First-principles data

At the PET-OMat-S (machine-learned potential) level, a Cd substitutional on Pd (Cd_Pd) (site 2 of 3) in Ba2Pd4SbBi3 (C222) (1 in 12) shows an energy of substitution of 0.5 eV.
At the PBEsol level, a Se substitutional on O (Se_O) (6-fold site) in Cu2SrO3 (Cmmm) (1 in 18) shows an energy of substitution of 3.7 eV.
According to r2SCAN, a vanadium substitutional on Ti in Ta2TiCr2C5 (R3m) (1 in 4) (remark: not the ground state) has an energy of substitution of 1.2 eV.
According to r2SCAN+rVV10, Lu substituting for Mg in geikielite (MgTiO3) (R-3) (1 in 8) has an energy of substitution of -0.8 eV.
According to r2SCAN+D3(BJ), a Se substitutional on S (Se_S) (site 2 of 3) in Sr2SiS4 (P21/m) (1 in 16) has an energy of substitution of 0.5 eV.
At the PET-OMAD-S (machine-learned potential) level, an Al substitutional on Ga (Al_Ga) in GaNiV4C2 (P-6m2) (1 in 4) shows an energy of substitution of 0.0 eV.
According to WC, a Ba substitutional on La (Ba_La) in InAuLaSr (F-43m) (1 in 8) (remark: doubtful: it includes the strain energy of another functional's geometry) has an energy of substitution of 0.0 eV.
At the PET-OMAD-S (machine-learned potential) level, a Br substitutional on S (Br_S) in NiAs-type TiS (1 in 18) shows an energy of substitution of 2.2 eV.